At the DFT (r2SCAN) level, Ga2Al4PNAs4 (Cm) shows a calculated band-gap energy of 0.7 eV.
According to LAK, trigonal Sn3Pb3S4Se2 (P3m1) (uniaxial strain ε = +2% along [0001]) (remark: doubtful: it relaxed to a cell whose proportions differ from the given one's by over 8%) has a calculated band-gap energy of 0.9 eV.